Simulation summary

formula; symmetry; system; method; remark; shortest Pd–As bond length, q = +1 [angstrom]; off-centre displacement of the Pd atom at charge +1 [angstrom]; shortest Pd–As bond length, q = 0 [angstrom]; off-centre displacement of the Pd atom at charge 0 [angstrom]; shortest Pd–As bond length, q = -1 [angstrom]; off-centre displacement of the Pd atom at charge -1 [angstrom]
ordered In0.25Al0.75As; P-43m; palladium at the indium position, ordered alloy; r2SCAN; this charge state isn't settled; 2.45; 0.14; 2.49; 0.01; 2.47; 0.14